Calculated properties

formula, system, theory, work function [eV]
PdAu4Ag3, "(100)-oriented film, t_film ≈ 10 Å, surface ∥ parent {110}_tet, Li replacing the outermost Ag", HISS, 4.22